We ran RPBE//r2SCAN+rVV10 on the etch step (*N)ZrF3 + HF(g) → *NH + ZrF4(g) (HF breaking the last Zr-N back bond; once the site has reacted with 2 HF; Zr in place of the reacting Si atom; the site also has a dative bond to *NH2) on β-phase Si3N4 (0001) surface functionalized with NH2 at 6.0 groups/nm² and NH at 6.0 groups/nm² (computational cell spanning 1.50 nm² in the surface plane) (remark: r2SCAN+rVV10 missed its lab check on barriers) and found that its energy of the transition state with respect to the infinitely separated reactants is 0.56 eV, its Ea,rev (from adsorbed products) is 1.61 eV and its effective barrier (largest energy rise from an earlier to a later state along the pathway, including desorption) is 0.91 eV.
When the reaction OH* + HexSH → C6H13S* + H2O (HexSH = hexanethiol) on amorphous SiO2 surface with an OH density of 4.1 nm⁻² (lateral cell area 1.45 nm², under 10 Pa of gas) is calculated with transition-state theory on optB88-vdW//r2SCAN+rVV10 (remark: r2SCAN+rVV10 missed its lab check on sticking probabilities; one patch of a glass that a learned potential made; the slab has a lower form), the Arrhenius activation energy at 250 °C, relative to the adsorbed state is 1.55 eV, the log10 of the first-order rate constant for reaction of the adsorbed species, in s⁻¹, at 250 °C is -2.6, the common logarithm of the rate coefficient for the reverse process (per second) at 250 °C is 6.0 and the log10 of the reaction probability per surface collision at 250 °C is -9.2.
When an O atom (neighbours Zn at 1.96 Å (which has 4 O), Ga at 2.03 Å (5 O), In at 2.13 Å (5 O), In at 2.29 Å (6 O); 2.71 Å from the defect) at an O vacancy (charge +2; the missing O was bonded to 1 In, 1 Ga and 2 Zn; nearest metals Zn at 2.2 Å, Zn at 2.4 Å, In at 2.4 Å, Ga at 3.0 Å and In at 3.6 Å) in amorphous-phase InGaZnO4 is calculated with r2SCAN ΔSCF (remark: not checked against measurements; a learned potential made the glass; includes a lasting rearrangement of the glass; without the cell's charged background, about 0.2 eV higher per unit of positive charge), the ΔBE(O 1s) relative to the O mean in the defect-free film is 0.12 eV.
When isolated Ni adatom on an unsupported GaSe monolayer is calculated with rev-vdW-DF2 (remark: the same atoms are lower as another defect; not checked against measurements), the binding energy of the free neutral atom to the sheet (positive if bound) is 2.75 eV.
When the etch step (*Ge)2(*GeH)GeH + H2O(g) → (*Ge)2GeH(OH) + *GeH2 (H2O breaking the Ge-Ge dimer bond) on (100) germanium with a 2×1 dimer reconstruction and every dimer atom singly H-terminated (computational cell spanning 1.28 nm² in the surface plane) is calculated with transition-state theory on r2SCAN+rVV10 (remark: this method missed its lab check on barriers), the log10 of the elementary-step rate per free surface site in s⁻¹ from the gas at p = 1 Torr and T = 25 °C is -16.2, the log10 of the elementary-step rate per free surface site in s⁻¹ from the gas at p = 1 Torr and T = 250 °C is -7.8, the log10 of the elementary-step rate per free surface site in s⁻¹ from the gas at p = 1 Torr and T = 600 °C is -3.3, the log10(k/s⁻¹) for barrier crossing from the adsorbed state at 25 °C is -9.7 and the log10(k/s⁻¹) for barrier crossing from the adsorbed state at 250 °C is -0.4.
When the third transition state in the aqueous cleavage of the Si-H bond of SiH2(SiH3)-H (a cluster model of silicon) by OH⁻ (3 further explicit waters, etchant at 1 mol/L, associative path; at this point: H transfer) is calculated with B3LYP-D4/C-PCM, the r(Si–H_leaving) is 3.343 Å and the modulus of the imaginary frequency ωi is 883 1/cm.
We ran rev-vdW-DF2 on Ti_Si in CoSi(100) (Co/Si-terminated, site depth 4.4 Å) and found that its height of Ti relative to the top atomic plane of the clean surface is -4.33 Å, its Δr(Ti) relative to the lattice site is 0.09 Å, its nearest-neighbor Ti–Co distance is 2.40 Å, its nearest-neighbor Ti–Si distance is 2.70 Å, its atoms-in-molecules (AIM) charge of titanium is 1.23 e and its maximum displacement of the host atoms is 0.18 Å.
We ran TASK on r2SCAN geometries on tetragonal SnO2 (P42/mnm) with 4.17% of the Sn atoms replaced by Bi (1.1×10²¹ cm⁻³) (periodic dopants in charge state q = 0, undoped lattice parameters from r2SCAN, w/o SOC) (remark: not checked against measurements; its carriers are neither clearly free nor bound) and found that its calculated average energy above Ev of the dopant-induced gap band in the majority-spin channel is 1.61 eV, its calculated onset of the in-gap majority-spin impurity band (VBM set to zero) is 1.36 eV, its calculated in-gap impurity band (IB) upper edge for majority spin (VBM = 0) is 1.68 eV, its proportion of majority-spin in-gap impurity band states occupied by electrons is 100 %, its projection of the spin-up (majority) in-gap impurity band onto the Bi atom is 32 % and its projection of the spin-up (majority) in-gap impurity band onto the atoms adjacent to Bi is 50 %.
When a CO2 surface species on NiSi(010) with Ni and Si in the outermost layer (axis lengths b < a < c) is calculated with detailed balance with unit sticking on r2SCAN+rVV10//rev-vdW-DF2 (remark: the same calculation in rev-vdW-DF2 missed its lab check on binding energies), the log10(kd/s⁻¹) for desorption at 200 °C is 2.3, the log10(kd/s⁻¹) for desorption at 300 °C is 4.7 and the log10(kd/s⁻¹) for desorption at 400 °C is 6.3.
We ran B2GP-PLYP-D3(BJ)//ωB97X-D3(BJ) on the gas-phase dissociative electron attachment e⁻ + CF3CH=CHF → CF3CHCH + F⁻ (parent molecule: (E)-1,3,3,3-tetrafluoropropene) (remark: not checked against measurements) and found that its thermochemical threshold at 0 K is 1.92 eV.
We ran rev-vdW-DF2 on c-CH2CH2CH2CH2CH2CH2/Mo(110) and found that its adsorption-induced change in zero-point energy is -0.07 eV, its Bader charge on the adsorbate (net) is -0.05 e, its ΔΦ_ads at an area of 1.12 nm² per adsorbate is -0.74 eV and its highest harmonic vibrational frequency of the adsorbate is 2975 1/cm.
We ran r2SCAN+rVV10 on Ru(EtCp)2 adsorbed on hydroxylated bixbyite Y2O3(111), with 3.1 bridging OH per nm² (not dissociated, surface concentration 0.52E14 cm-2) and found that its Bader charge on the adsorbate (net, positive for electron loss) is -0.06 e and its ΔE_vac on adsorption is -0.16 eV.
We ran r2SCAN+rVV10 on the polar Pca2₁ phase of HfO2 with 3.12 cat.% Ca and compensating vacancies on 1.56% of O sites (coherent with the (001) plane of the polar phase at +2% biaxial strain, in its own most stable orientation, one SQS supercell (Hf31CaO63)) (remark: not checked against measurements) and found that its energy relative to the polar orthorhombic Pca2_1 film is -16.1 meV per formula unit.
When a Si atom (bonded to 4 O at 1.60 to 1.68 Å; 2.6 Å into the amorphous SiO2 from the SiO2/HfO2 interface nearest the channel's lower face) in a stack of HfO2/SiO2 on strained Si0.5Ge0.5(001) with the in-plane lattice constant of Si is calculated with r2SCAN ΔSCF on HSE06 geometries (remark: atoms' shifts narrowly missed their lab check; one small model of the interface; the alloy is an ordered stand-in; the frozen core made Si's shifts 12% too large in test molecules; includes this model's interface dipole), the Si 2p binding energy shift relative to the average inside the Si0.5Ge0.5 layer is 4.66 eV.
We ran ωB97M-V//r2SCAN+rVV10 with a CCSD(T) cluster correction on the reaction O-H* + SiH4 → O-SiH3* + H2 on a-Si2N2O with mixed termination (1.7 NH2 + 3.4 OH + 3.4 NH per nm²) (cell footprint 1.18 nm²) (remark: not checked against measurements; its edge-sharing tetrahedra may be unusually reactive; one patch of a glass that a learned potential made; the gaseous product is hardly bound there; the slab has a lower form) and found that its ΔE, separated reactants → adsorbed products is -0.99 eV.
We ran RPBE//r2SCAN+rVV10 on the removal of one surface atom as SiI(g) on Si(111) with top-site H termination (one H per top Si atom) and 0.9 I per nm² substituted for H (simulation cell with a 1.15 nm² cross-section parallel to the surface) (remark: not checked against measurements; an upper bound) and found that its E_removal (easiest site found, any ligands from the surface) is 5.17 eV.
We ran CCSD(T)//ωB97X-D3(BJ) on gaseous Zn(SMe)2 (name: bis(methanethiolato)zinc) (remark: not checked against measurements) and found that its VIE is 8.97 eV, its AIE is 8.75 eV, its adiabatic electron affinity (EA_a) is 0.59 eV and its first VDE of the corresponding monoanion is 1.63 eV.
When gaseous TaCl2Br2⁻ (triplet, anion of: dibromodichlorotantalum) is calculated with ωB97X-D3(BJ), the Ta Hirshfeld charge is 0.28 e, the Hirshfeld charge on each Cl atom is -0.31 e, the Hirshfeld charge on each Br atom is -0.32 e, the Hirshfeld spin population ρ_spin(Ta) is 1.57, the spin population (Hirshfeld) of each chlorine atom is 0.10 and the spin population (Hirshfeld) of each bromine atom is 0.11.
We ran PBE0-D3(BJ)//ωB97X-D3(BJ) on the gas-phase dissociation HfCp(NMe2)3 → HfCp(NMe2)2 + NMe2 (remark: not checked against measurements) and found that its dissociation energy at 0 K is 3.73 eV.
When the gas-phase ion-pair formation e⁻ + Sn(NEtMe)3 → Sn(NEtMe)2⁻ + NEtMe⁺ (rearranged) + e⁻ is calculated with ωB97M-V//ωB97X-D3(BJ) (remark: not checked against measurements), the thermochemical threshold at 0 K is 5.48 eV.
We ran optB88-vdW//rev-vdW-DF2 on Ir(cyclo[C(CH2)CHCHCHCH])(chd) adsorbed on Ir(211) (chd: 1,3-cyclohexadiene) (remark: the same calculation in rev-vdW-DF2 missed its lab check; a pose with a barely broken bond is lower; some starts fell apart, so it may be short-lived) and found that its formation energy, ΔE_form, using solid Ir, CH4 gas and H2 gas as references is 8.53 eV.
We ran HSE06 ΔSCF on r2SCAN+rVV10 geometries on a surface Hf atom (bonded to 6 O, and to N of the adsorbate; 3.3 Å below the adsorbate-free surface's top heavy atom) beside intact adsorbed N2H4 on amorphous HfO2 with 6.7 OH per nm² (coverage 0.84 per nm²) (remark: its lab check passed, but had no case like this; one small patch, and a learned potential made the glass; less sure for a transition metal in a compound) and found that its binding energy offset of the hafnium 4f7/2 photoemission peak from the substrate's own peak is 0.29 eV.
When dissociation of adsorbed CH3CCHCCH2 into CH2CCHCCH2* and H* on Al-terminated θ-CuAl2(001) is calculated with rev-vdW-DF2 (remark: not checked against measurements), the reaction energy with each species adsorbed separately is 0.58 eV.
We ran PBEsol + Boltzmann transport with a constant mean free path on Ag5 Sr1 (P6/mmm) (r2SCAN-relaxed structure) (remark: the same calculation in r2SCAN missed its lab check) and found that its weak-field ordinary Hall coefficient at 295 K with the magnetic field along the a axis is -1.01 ×10⁻¹⁰ m³/C, its ordinary Hall coefficient R0 in the low-field limit (T = 295 K, H ∥ c, negative for electrons) is -2.79 ×10⁻¹⁰ m³/C and its direction-averaged ordinary low-field Hall coefficient RH at 295 K (negative for electrons) is -1.61 ×10⁻¹⁰ m³/C.